Simulation summary

We ran DD-PBE0 on HSE06 geometries on Si on Al's site next to Y on Al's site in alpha-Al2O3 (space group R-3c) (charge 0, spin 1/2, about C3 symmetry, nucleus: Al with 6 O at 1.77 to 2.11 Å, 2.91 Å from the atom with the most spin, mean of 3 alike) (remark: this charge is never the stable one) and found that its aluminum-27 nuclear quadrupole coupling eQV_zz/h is -8.26 MHz and its Voronoi atomic spin population ρ is -0.001 electrons.
When the Ga<sub>Si</sub>-As<sub>Si</sub> complex in 4H-silicon carbide (4H polytype, charge 0, on the Si site with 4 C at 1.88 to 1.89 Å and the Si site with 4 C at 1.89 to 1.90 Å, atom: As with 4 C at 1.89 to 1.93 Å, part of the defect) is calculated with r2SCAN, the QTAIM atomic charge of As in the ground state is 1.35 e.
When the aqueous cleavage of the Si-N bond of Si(CH3)3-NHSiH3 (a cluster model of SiCN) by water (helped by NH3) (3 further explicit waters, etchant at 1 mol/L, associative path) is calculated with B3LYP-D4/C-PCM (remark: this method missed its lab check; ωB97M-V's Si-N barriers are far below those from measured etch rates), the free energy rise between the two structures that determine the ωB97M-V barrier (25 °C) is 124.9 kJ/mol.
We ran RPBE//rev-vdW-DF2 on HCO* → CO* + H* on Hf/N-terminated HfN(100) (remark: not checked against measurements) and found that its reaction energy at infinite separation of the adsorbed species is 0.10 eV.